Relaxed structures from a DFT study of O on C's site at the C core of the Frank partial of vacancy type in SiC (P63mc)

They can include metastable forms and reference structures, such as a clean host or a free molecule. Learned potentials proposed many of the starting structures, and made any amorphous part.

The defect in the dipole's cell (C359OSi360, charge +2), relaxed in r2SCAN:
720
Lattice="15.9459 -19.0004 0.0069 16.0182 19.0004 0.1043 0 0 12.3107" pbc="T T T"
Si 21.26 -10.887 0.046
C 15.934 -9.071 0.032
C 14.197 -6.483 0.049
C 21.252 -9.001 0.053
Si 19.473 -8.436 0.05
C 19.483 -6.549 0.072
Si 15.986 -5.932 0.068
Si 21.239 -5.869 0.075
C 16.035 -4.059 0.103
C 21.257 -4.002 0.095
C 10.71 -3.69 0.064
Si 17.802 -3.44 0.109
Si 12.556 -3.339 0.103
C 17.877 -1.566 0.147
C 8.977 2.86 0.13
Si 21.25 3.993 0.146
Si 16.034 4.056 0.148
C 10.687 5.587 0.109
Si 7.109 5.744 0.072
C 16.006 5.926 0.121
C 21.274 5.855 0.107
Si 12.456 6.37 0.118
Si 17.77 6.572 0.114
C 7.125 7.645 0.065
C 12.466 8.244 0.096
C 17.766 8.464 0.091
Si 10.659 8.676 0.086
Si 15.99 9.077 0.091
C 10.662 10.555 0.065
C 12.691 -1.51 0.179
Si 10.984 -0.881 0.229
Si 16.142 -0.939 0.158
Si 21.365 -0.914 0.15
C 11.027 0.91 0.247
C 16.122 0.927 0.182
Si 14.393 1.548 0.202
Si 19.546 1.552 0.22
C 14.286 3.403 0.152
C 19.492 3.422 0.155
Si 10.721 3.737 0.151
C 21.279 0.916 0.303
Si 9.205 1.029 0.404
Si 6.323 0.239 1.258
C 25.258 0.462 1.345
C 7.996 -3.314 1.417
C 2.623 -2.901 1.449
Si 4.446 -2.308 1.428
C 4.479 -0.355 1.357
Si 0.776 0.326 1.433
C 16.775 -16.751 1.475
C 18.611 -14.198 1.525
C 13.229 -14.034 1.503
Si 15.025 -13.485 1.516
C 15.039 -11.567 1.545
C 9.729 -11.092 1.52
Si 13.283 -10.819 1.538
C 7.944 -8.38 1.504
Si 11.514 -8.143 1.539
C 6.164 -5.67 1.481
Si 7.967 -5.226 1.47
Si 24.232 -1.105 1.539
C 30.888 -0.306 1.541
Si 27.184 0.533 1.48
C 6.338 2.285 1.49
Si 2.648 2.884 1.48
Si 20.395 -13.514 1.555
C 20.398 -11.59 1.577
Si 18.603 -10.995 1.564
C 18.598 -9.097 1.583
C 13.264 -8.924 1.555
C 23.924 -8.755 1.602
Si 16.83 -8.457 1.578
Si 22.118 -8.309 1.597
C 16.846 -6.568 1.603
C 22.12 -6.442 1.611
C 11.52 -6.256 1.556
Si 18.614 -5.939 1.614
Si 13.343 -5.833 1.591
Si 23.867 -5.714 1.601
C 18.651 -4.066 1.641
C 13.401 -3.981 1.635
C 23.847 -3.894 1.598
Si 15.19 -3.421 1.647
Si 20.402 -3.407 1.641
Si 9.814 -3.015 1.611
Si 25.5 -2.979 1.593
C 29.109 -2.935 1.568
C 27.362 2.523 1.564
Si 29.182 3.029 1.578
Si 8.025 3.31 1.645
Si 23.877 3.804 1.578
C 8.024 5.212 1.622
C 23.93 5.651 1.59
Si 25.752 6.008 1.603
Si 9.775 6.09 1.645
Si 20.414 6.511 1.643
C 9.796 7.97 1.626
Si 7.98 8.369 1.607
C 15.121 8.419 1.634
C 20.416 8.394 1.623
Si 23.993 8.727 1.61
Si 13.328 8.939 1.631
Si 18.654 9.078 1.626
C 13.318 10.836 1.608
C 18.64 10.977 1.608
Si 11.509 11.294 1.602
Si 22.201 11.416 1.605
Si 16.856 11.632 1.605
C 11.495 13.208 1.59
C 16.839 13.555 1.585
Si 13.216 14.085 1.582
Si 18.634 14.172 1.58
Si 14.968 16.754 1.557
C 15.281 -1.555 1.692
C 20.495 -1.545 1.682
Si 13.558 -0.922 1.719
Si 18.739 -0.938 1.691
C 13.562 0.921 1.741
C 18.697 0.927 1.746
Si 16.963 1.562 1.724
C 11.674 3.312 1.693
C 16.892 3.437 1.69
C 22.091 3.362 1.69
Si 13.41 3.989 1.691
Si 18.643 4.057 1.688
C 13.369 5.835 1.66
C 18.638 5.932 1.657
Si 15.126 6.536 1.657
C 9.948 -1.177 1.786
Si 11.829 1.504 1.786
Si 22.17 1.516 1.881
C 8.766 -0.068 2.04
C 7.283 -0.554 2.617
Si 24.479 1.277 2.831
Si 7.175 -2.51 2.91
Si 3.551 0.31 2.931
C 14.036 -16.69 3.008
Si 15.864 -16.095 3.019
Si 12.378 -13.294 3.046
Si 8.847 -7.846 3.043
C 8.833 -5.942 3.024
Si 5.309 -4.948 3.012
C 5.343 -2.999 2.974
C 1.712 -0.323 2.961
C 28.058 -0.27 3.042
C 3.578 2.24 3.007
Si 5.389 2.914 3.038
C 15.908 -14.17 3.051
Si 17.704 -13.552 3.067
C 17.714 -11.635 3.096
C 12.381 -11.378 3.072
Si 15.939 -10.967 3.089
Si 21.261 -10.885 3.125
Si 10.635 -10.565 3.062
C 15.935 -9.072 3.11
C 21.252 -9 3.131
C 10.6 -8.67 3.072
Si 14.178 -8.365 3.102
Si 19.473 -8.436 3.128
Si 24.797 -8.046 3.142
C 14.198 -6.486 3.127
C 19.483 -6.549 3.15
C 24.8 -6.176 3.139
Si 15.986 -5.932 3.145
Si 10.662 -5.572 3.096
Si 26.521 -5.272 3.135
C 10.711 -3.702 3.143
Si 22.995 -3.319 3.136
C 26.495 -3.342 3.129
Si 28.157 -2.335 3.102
C 23.158 -1.422 3.11
Si 29.955 0.357 3.076
C 24.696 3.096 3.095
Si 26.541 3.328 3.113
C 5.377 4.87 3.085
C 26.598 5.252 3.137
Si 7.11 5.746 3.148
Si 23.073 6.333 3.14
C 7.125 7.648 3.145
C 23.075 8.21 3.148
C 10.662 10.555 3.144
C 21.303 10.851 3.146
C 15.973 10.98 3.148
Si 14.173 11.55 3.143
Si 19.536 11.587 3.144
C 14.146 13.491 3.124
C 19.527 13.509 3.123
Si 15.926 14.187 3.12
C 15.901 16.117 3.099
Si 17.721 16.751 3.09
Si 21.239 -5.869 3.153
C 16.036 -4.06 3.179
C 21.256 -4.002 3.172
Si 17.802 -3.44 3.186
Si 12.554 -3.34 3.178
C 17.879 -1.566 3.224
Si 16.144 -0.938 3.232
Si 21.364 -0.914 3.227
C 8.986 2.858 3.2
C 14.291 3.405 3.233
C 19.49 3.422 3.231
Si 10.73 3.743 3.226
Si 21.249 3.993 3.224
Si 16.034 4.057 3.226
C 10.687 5.596 3.192
C 16.008 5.928 3.199
C 21.274 5.855 3.184
Si 12.458 6.373 3.195
Si 17.771 6.572 3.193
C 12.467 8.247 3.174
C 17.767 8.464 3.17
Si 10.659 8.676 3.164
Si 21.32 8.959 3.158
Si 15.991 9.078 3.169
C 12.695 -1.513 3.257
Si 10.986 -0.877 3.299
C 16.127 0.927 3.262
Si 14.397 1.549 3.271
Si 19.543 1.551 3.296
C 11.044 0.913 3.353
C 21.277 0.916 3.38
Si 9.223 1.023 3.47
Si 6.346 0.243 4.312
C 4.492 -0.352 4.431
C 25.258 0.461 4.423
Si 7.968 -5.221 4.545
C 7.999 -3.308 4.493
C 2.627 -2.899 4.527
Si 4.452 -2.304 4.502
Si 0.782 0.326 4.509
C 16.777 -16.751 4.552
C 18.612 -14.199 4.602
C 13.229 -14.034 4.58
Si 15.025 -13.485 4.593
Si 20.396 -13.515 4.629
C 15.039 -11.567 4.622
C 9.729 -11.092 4.598
Si 18.603 -10.995 4.642
Si 13.283 -10.819 4.616
C 13.265 -8.925 4.634
C 7.945 -8.378 4.583
Si 11.514 -8.144 4.617
C 11.521 -6.259 4.635
C 6.165 -5.668 4.558
C 29.11 -2.935 4.646
Si 24.231 -1.105 4.616
C 30.89 -0.305 4.619
Si 27.184 0.532 4.557
C 6.344 2.288 4.564
C 27.362 2.523 4.642
Si 2.652 2.882 4.553
Si 14.969 16.755 4.635
C 20.399 -11.59 4.655
C 18.598 -9.097 4.66
C 23.924 -8.756 4.68
Si 16.83 -8.457 4.656
Si 22.118 -8.309 4.675
C 16.846 -6.567 4.681
C 22.119 -6.442 4.689
Si 18.614 -5.939 4.692
Si 13.344 -5.835 4.668
Si 23.867 -5.714 4.679
C 18.65 -4.066 4.719
C 13.404 -3.983 4.711
C 23.847 -3.894 4.676
Si 15.193 -3.422 4.723
Si 20.402 -3.407 4.719
Si 9.818 -3.014 4.684
Si 25.5 -2.979 4.67
Si 29.182 3.029 4.655
Si 8.029 3.307 4.708
Si 23.876 3.803 4.655
C 8.026 5.21 4.7
C 23.93 5.651 4.667
C 13.37 5.836 4.738
C 18.639 5.932 4.735
Si 25.752 6.008 4.68
Si 9.774 6.091 4.723
Si 15.127 6.537 4.734
Si 20.415 6.511 4.722
C 9.796 7.97 4.707
Si 7.98 8.369 4.686
C 15.122 8.42 4.712
C 20.416 8.395 4.702
Si 23.993 8.728 4.689
Si 13.329 8.94 4.708
Si 18.654 9.079 4.704
C 13.318 10.837 4.686
C 18.641 10.978 4.687
Si 11.509 11.294 4.68
Si 22.201 11.418 4.682
Si 16.856 11.633 4.683
C 11.496 13.209 4.668
C 16.841 13.556 4.663
Si 13.216 14.086 4.66
Si 18.636 14.174 4.657
C 15.289 -1.557 4.769
C 20.495 -1.545 4.76
Si 13.569 -0.922 4.787
Si 18.739 -0.939 4.768
C 13.578 0.921 4.821
C 18.699 0.926 4.825
Si 16.967 1.561 4.8
C 11.68 3.314 4.779
C 16.893 3.437 4.769
C 22.091 3.362 4.767
Si 13.413 3.991 4.767
Si 18.643 4.057 4.766
C 9.955 -1.179 4.87
Si 11.849 1.506 4.857
Si 22.169 1.516 4.958
C 8.776 -0.065 5.121
C 7.287 -0.541 5.7
Si 24.479 1.277 5.909
Si 7.179 -2.5 5.984
C 1.72 -0.322 6.039
Si 3.561 0.311 6.002
C 14.036 -16.69 6.085
Si 15.865 -16.094 6.095
C 15.908 -14.17 6.128
Si 17.704 -13.552 6.143
Si 12.378 -13.294 6.124
C 12.381 -11.378 6.15
Si 10.635 -10.564 6.14
Si 8.847 -7.843 6.121
C 8.835 -5.935 6.102
Si 5.312 -4.943 6.088
C 5.349 -2.994 6.052
C 28.058 -0.269 6.119
C 3.58 2.24 6.083
Si 5.388 2.919 6.104
C 17.714 -11.635 6.174
Si 15.938 -10.967 6.167
Si 21.261 -10.888 6.202
C 15.935 -9.071 6.188
C 21.253 -9.002 6.209
C 10.6 -8.668 6.151
Si 14.178 -8.364 6.18
Si 19.473 -8.437 6.205
Si 24.798 -8.046 6.22
C 14.197 -6.483 6.207
C 19.483 -6.549 6.227
C 24.801 -6.176 6.217
Si 15.987 -5.932 6.223
Si 21.239 -5.869 6.23
Si 10.665 -5.571 6.173
Si 26.521 -5.272 6.213
C 21.257 -4.002 6.25
C 10.718 -3.7 6.22
Si 22.995 -3.319 6.214
C 26.495 -3.342 6.206
Si 28.157 -2.335 6.179
C 23.159 -1.422 6.188
Si 29.955 0.357 6.153
C 24.696 3.096 6.173
Si 26.541 3.328 6.19
C 5.377 4.87 6.162
C 26.598 5.252 6.215
Si 7.11 5.739 6.225
Si 23.073 6.334 6.218
C 7.126 7.643 6.225
C 23.075 8.211 6.226
C 17.766 8.464 6.248
Si 10.658 8.676 6.243
Si 21.321 8.961 6.236
Si 15.99 9.078 6.247
C 10.662 10.555 6.222
C 21.304 10.854 6.225
C 15.973 10.98 6.227
Si 14.173 11.55 6.221
Si 19.538 11.589 6.221
C 14.147 13.492 6.202
C 19.53 13.512 6.201
Si 15.928 14.188 6.198
C 15.904 16.118 6.177
Si 17.726 16.752 6.167
C 16.036 -4.06 6.258
Si 17.803 -3.441 6.264
Si 12.563 -3.344 6.252
C 17.88 -1.567 6.304
C 12.714 -1.516 6.33
Si 16.146 -0.94 6.31
Si 21.364 -0.914 6.305
C 16.134 0.926 6.343
Si 14.412 1.55 6.34
C 8.991 2.859 6.279
C 14.291 3.404 6.315
C 19.492 3.422 6.309
Si 10.73 3.741 6.301
Si 21.25 3.993 6.301
Si 16.037 4.058 6.305
C 10.688 5.59 6.275
C 16.007 5.928 6.278
C 21.274 5.855 6.262
Si 12.458 6.372 6.271
Si 17.771 6.573 6.271
C 12.466 8.245 6.252
Si 11.014 -0.888 6.354
C 11.069 0.902 6.44
Si 19.545 1.551 6.374
C 21.279 0.916 6.458
Si 9.259 1.039 6.523
Si 6.344 0.273 7.377
C 4.505 -0.348 7.513
C 25.258 0.461 7.5
C 16.777 -16.751 7.628
C 6.172 -5.658 7.636
Si 7.975 -5.212 7.625
C 8.012 -3.279 7.578
C 2.633 -2.895 7.605
Si 4.459 -2.3 7.578
Si 0.781 0.327 7.584
Si 27.184 0.533 7.635
C 6.34 2.292 7.638
Si 2.651 2.884 7.628
C 18.611 -14.199 7.679
C 13.229 -14.034 7.658
Si 15.025 -13.485 7.671
Si 20.395 -13.516 7.706
C 15.039 -11.567 7.7
C 20.398 -11.592 7.733
C 9.729 -11.091 7.675
Si 18.603 -10.996 7.72
Si 13.283 -10.819 7.693
C 18.598 -9.097 7.738
C 13.265 -8.925 7.712
Si 16.83 -8.457 7.733
C 7.946 -8.377 7.66
Si 11.515 -8.143 7.695
C 11.522 -6.256 7.713
Si 13.344 -5.831 7.749
Si 25.5 -2.979 7.748
C 29.11 -2.935 7.723
Si 24.232 -1.105 7.694
C 30.891 -0.305 7.695
C 27.362 2.524 7.719
Si 29.182 3.029 7.732
Si 23.877 3.804 7.733
C 23.931 5.652 7.745
C 11.496 13.209 7.745
C 16.843 13.558 7.741
Si 13.216 14.086 7.737
Si 18.639 14.177 7.734
Si 14.969 16.755 7.712
C 23.925 -8.756 7.758
Si 22.118 -8.31 7.753
C 16.847 -6.568 7.759
C 22.12 -6.442 7.766
Si 18.614 -5.94 7.769
Si 23.867 -5.714 7.757
C 18.651 -4.066 7.797
C 13.403 -3.974 7.795
C 23.847 -3.894 7.753
Si 15.195 -3.424 7.803
Si 20.403 -3.407 7.797
Si 9.839 -3.015 7.759
C 20.496 -1.546 7.838
Si 18.741 -0.939 7.847
Si 8.024 3.295 7.784
C 16.896 3.437 7.847
C 22.091 3.362 7.845
Si 18.646 4.057 7.844
C 8.025 5.195 7.782
C 13.364 5.83 7.817
C 18.639 5.932 7.813
Si 25.752 6.008 7.758
Si 9.769 6.087 7.8
Si 15.126 6.535 7.812
Si 20.415 6.512 7.799
C 9.795 7.966 7.785
Si 7.979 8.369 7.763
C 15.119 8.418 7.79
C 20.416 8.396 7.779
Si 23.993 8.729 7.766
Si 13.327 8.937 7.786
Si 18.654 9.08 7.782
C 13.317 10.835 7.764
C 18.642 10.98 7.764
Si 11.509 11.294 7.758
Si 22.204 11.422 7.76
Si 16.857 11.634 7.761
C 15.287 -1.558 7.852
C 10.011 -1.168 7.942
Si 13.57 -0.93 7.866
C 13.593 0.914 7.905
C 18.701 0.926 7.904
Si 11.904 1.511 7.884
Si 16.971 1.562 7.881
C 11.671 3.286 7.874
Si 13.42 3.989 7.852
Si 22.17 1.516 8.036
C 8.891 -0.079 8.143
C 7.341 -0.484 8.772
Si 24.479 1.277 8.986
C 5.361 -2.978 9.132
Si 7.197 -2.505 9.09
C 1.716 -0.322 9.114
Si 3.549 0.316 9.076
C 14.036 -16.69 9.162
Si 15.864 -16.094 9.172
C 15.908 -14.17 9.205
Si 17.704 -13.552 9.221
Si 12.378 -13.294 9.201
C 12.381 -11.378 9.228
Si 15.938 -10.967 9.244
Si 10.636 -10.564 9.217
C 10.6 -8.668 9.228
Si 8.848 -7.844 9.198
C 8.837 -5.935 9.18
Si 5.318 -4.941 9.168
C 28.058 -0.269 9.196
Si 29.955 0.357 9.23
C 3.577 2.242 9.161
Si 5.381 2.918 9.185
C 5.376 4.867 9.241
Si 17.724 16.752 9.243
C 17.714 -11.636 9.251
Si 21.26 -10.887 9.279
C 15.935 -9.072 9.265
C 21.252 -9.002 9.287
Si 14.178 -8.364 9.257
Si 19.473 -8.437 9.283
Si 24.797 -8.046 9.297
C 14.198 -6.484 9.284
C 19.483 -6.549 9.305
C 24.801 -6.176 9.294
Si 15.988 -5.933 9.301
Si 21.239 -5.869 9.308
Si 10.666 -5.571 9.252
Si 26.521 -5.272 9.29
C 16.037 -4.06 9.337
C 21.257 -4.003 9.328
C 10.717 -3.694 9.299
Si 17.804 -3.441 9.342
Si 12.556 -3.33 9.334
Si 22.995 -3.319 9.292
C 26.495 -3.342 9.284
Si 28.157 -2.334 9.257
C 23.159 -1.422 9.265
C 24.696 3.096 9.25
Si 26.541 3.328 9.268
C 26.598 5.252 9.293
C 10.67 5.568 9.347
Si 7.107 5.742 9.301
C 21.274 5.855 9.34
Si 23.074 6.334 9.296
Si 17.771 6.573 9.348
C 7.124 7.643 9.299
C 12.462 8.239 9.329
C 23.076 8.211 9.303
C 17.766 8.464 9.325
Si 10.657 8.676 9.319
Si 21.321 8.961 9.313
Si 15.989 9.077 9.324
C 10.662 10.554 9.299
C 21.305 10.855 9.301
C 15.973 10.98 9.303
Si 14.173 11.55 9.298
Si 19.539 11.59 9.299
C 14.147 13.491 9.279
C 19.534 13.517 9.278
Si 15.927 14.188 9.275
C 15.903 16.118 9.254
C 17.881 -1.567 9.382
C 12.679 -1.483 9.416
Si 16.148 -0.94 9.391
Si 21.365 -0.915 9.383
C 16.135 0.926 9.422
Si 14.415 1.55 9.432
C 8.96 2.76 9.374
C 14.297 3.402 9.39
C 19.493 3.422 9.388
Si 10.706 3.714 9.382
Si 21.25 3.993 9.379
Si 16.042 4.058 9.383
C 16.007 5.927 9.355
Si 12.451 6.363 9.35
Si 10.975 -0.869 9.452
O 11.224 0.88 9.468
C 21.279 0.915 9.536
Si 19.546 1.552 9.453
Si 8.715 0.907 9.641
C 4.468 -0.348 10.594
Si 6.266 0.276 10.56
C 25.258 0.462 10.578
C 16.776 -16.751 10.706
C 13.229 -14.034 10.735
Si 15.025 -13.485 10.749
C 7.946 -8.377 10.736
C 6.17 -5.663 10.714
Si 7.975 -5.224 10.704
C 8.011 -3.3 10.66
C 2.628 -2.897 10.681
Si 4.45 -2.308 10.662
Si 0.778 0.327 10.662
Si 27.184 0.533 10.712
C 6.328 2.288 10.734
Si 2.649 2.884 10.709
C 18.611 -14.199 10.757
Si 20.394 -13.516 10.786
C 15.039 -11.567 10.778
C 20.398 -11.591 10.81
C 9.729 -11.092 10.753
Si 18.603 -10.995 10.797
Si 13.283 -10.819 10.771
C 18.598 -9.097 10.816
C 13.265 -8.924 10.789
C 23.925 -8.756 10.835
Si 16.83 -8.457 10.811
Si 22.118 -8.31 10.83
Si 11.515 -8.143 10.773
C 16.847 -6.568 10.837
C 22.12 -6.442 10.844
C 11.522 -6.255 10.791
Si 18.614 -5.939 10.847
Si 13.344 -5.83 10.823
Si 23.867 -5.714 10.834
C 23.847 -3.894 10.831
Si 9.83 -3.007 10.836
Si 25.5 -2.979 10.826
C 29.11 -2.935 10.8
Si 24.232 -1.105 10.772
C 30.89 -0.305 10.772
C 27.362 2.523 10.797
Si 29.182 3.029 10.81
Si 23.877 3.804 10.81
C 23.931 5.652 10.822
Si 25.752 6.008 10.836
Si 7.979 8.369 10.839
Si 23.993 8.728 10.843
C 13.317 10.835 10.84
C 18.641 10.979 10.84
Si 11.509 11.294 10.835
Si 22.203 11.419 10.838
Si 16.856 11.633 10.838
C 11.496 13.208 10.823
C 16.841 13.556 10.817
Si 13.216 14.086 10.815
Si 18.637 14.174 10.813
Si 14.969 16.755 10.789
C 18.651 -4.066 10.875
C 13.401 -3.973 10.866
Si 15.193 -3.423 10.88
Si 20.403 -3.407 10.875
C 15.283 -1.556 10.925
C 20.496 -1.545 10.916
Si 18.741 -0.939 10.925
Si 8.026 3.314 10.888
C 11.659 3.274 10.909
C 16.896 3.437 10.925
C 22.091 3.362 10.923
Si 13.413 3.982 10.918
Si 18.646 4.057 10.922
C 8.023 5.204 10.851
C 13.36 5.825 10.892
C 18.639 5.932 10.89
Si 9.77 6.089 10.879
Si 15.124 6.532 10.889
Si 20.415 6.512 10.876
C 9.795 7.967 10.859
C 15.118 8.416 10.867
C 20.416 8.395 10.855
Si 13.326 8.937 10.863
Si 18.654 9.079 10.859
C 9.96 -1.13 10.993
Si 13.564 -0.93 10.957
C 13.559 0.914 10.966
C 18.7 0.926 10.982
Si 11.858 1.502 11.048
Si 16.97 1.562 10.961
Si 22.171 1.516 11.114
C 8.719 -0.085 11.298
C 7.264 -0.579 11.857
Si 24.479 1.277 12.064
C 14.036 -16.69 12.24
Si 5.307 -4.952 12.247
C 5.339 -3.003 12.209
Si 7.166 -2.525 12.156
C 1.708 -0.323 12.194
Si 3.536 0.315 12.174
C 3.573 2.242 12.243
Si 15.864 -16.094 12.251
C 15.908 -14.17 12.283
Si 17.704 -13.552 12.3
Si 12.378 -13.294 12.279
C 17.714 -11.635 12.329
C 12.381 -11.379 12.305
Si 15.938 -10.967 12.322
Si 10.636 -10.565 12.295
C 10.6 -8.67 12.305
Si 14.178 -8.364 12.334
Si 8.848 -7.847 12.277
C 8.835 -5.941 12.258
Si 10.662 -5.568 12.329
Si 28.157 -2.335 12.334
C 23.159 -1.422 12.343
C 28.058 -0.269 12.274
Si 29.954 0.357 12.308
Si 5.378 2.921 12.286
C 24.696 3.096 12.328
Si 26.541 3.328 12.346
C 5.375 4.871 12.319
C 15.901 16.117 12.331
Si 17.721 16.75 12.323
Si 24.797 -8.046 12.375
C 24.8 -6.176 12.372
Si 26.521 -5.272 12.368
Si 22.995 -3.319 12.369
C 26.495 -3.342 12.362
C 26.598 5.252 12.37
Si 23.073 6.334 12.373
C 23.075 8.21 12.38
Si 21.32 8.959 12.39
C 21.303 10.852 12.378
C 15.972 10.979 12.38
Si 14.173 11.549 12.376
Si 19.536 11.586 12.376
C 14.146 13.491 12.356
C 19.526 13.508 12.356
Si 15.926 14.187 12.353
